First-principles data

crystal  method  energy from the start [eV]
Si: silicon with 3 Si and 1 H added, in charge state +1, structure c05041  Ours   (PBEsol)  2.01
m-HfO₂ with 1 C and 4 H atoms added (q = +2, structure 790080)  Ours   (PBEsol)  0.93